Computed values

crystal, space group, case, functional, remark, result
RhPt3, I4/mmm, "(100) surface, 3.9 Å film", r2SCAN+SOC, doubtful: it includes the strain energy of another functional's geometry, surface energy 2.18 J/m2
Y4ScSe4, I4/m, "(110) surface, 12.3 Å film", vdW-DF-cx, -, density of states within about 0.2 eV of the Fermi level 0.870 states/eV per atom
Hf2TiRh3, P4/mmm, -, r2SCAN+SOC, doubtful: it includes the strain energy of another functional's geometry, energy of formation -0.84 eV/atom
RbHgTlCl6, P312, -, OFR2, -, mean electron mass 0.82 m_e
V2TiO5(010) surface, Cmcm, film thickness 9.6 Å, HSE06, -, computed band gap 2.10 eV
Ti3Ir2Ge3, P-62m, -, MACE-MPA-0 (machine-learned potential), -, volume 16.0 Å³/atom
Zr8Al4CN3, P-3m1, "P substituting for N (site 2 of 2), 1 in 9", HSE06, -, density of states within about 0.4 eV of the Fermi level 0.295 states/eV per atom
ordered Sn0.4Ge0.2Si0.4, P1, "Al replacing Si (site 2 of 4), 1/12 substitution", r²SCAN, doubtful, substitution energy 0.26 eV